First-principles data

Task: estimate the vdW-DF-C09 result for La2PAs (11-20) (space group R-3m) (t_film = 6.4 Å).
Answer: density of states N(E) averaged over approximately EF ± 0.2 eV 0.599 states/eV per atom

Q: What does WC give for Nb2Y2C3 (space group C2/m)?
A: The density of states N(E) averaged over approximately EF ± 0.2 eV is 0.511 states/eV per atom.

Q: What does r2SCAN meta-GGA give for the (010) surface of TiMo8 (space group C2/m) (4.4 Å film)?
A: The density of states N(E) averaged over approximately EF ± 0.2 eV is 1.010 states/eV per atom.

Q: What does HISS give for AuNiTaTi (110) (space group P4mm) (t_film = 6.7 Å)?
A: The density of states N(E) averaged over approximately EF ± 0.2 eV is 0.464 states/eV per atom.